First-principles data

| formula | system | theory | remark | segregation energy from its most stable site in bulk Cu (negative if bound) (most stable site) [eV] |
|---|---|---|---|---|
| P in the Σ17 (410)[001] symmetrical tilt grain boundary of fcc Cu | boundary loaded with 1.26 solute atoms per nm² | PBEsol | the same calculation in r2SCAN missed its lab check | -0.72 |